Calculated properties

| Crystal | Space group | Case | Method | Result |
|---|---|---|---|---|
| MgZrCo2 | #225 | - | r2SCAN meta-GGA | energy of formation -0.07 eV/atom |
| Pd4AuSn | C2/m | (110) surface, 7.1 Å film | HSE06 hybrid DFT | calculated band gap 0.00 eV |
| PuBr3 | Cmcm | sheet, 2 layers | r2SCAN+D3(BJ) | electron affinity 5.45 eV |
| CoPtNi3Al3 | Pm | neutral C interstitial, 24-atom cell | MS0 | density of states within about 0.4 eV of the Fermi level 0.485 states/eV per atom |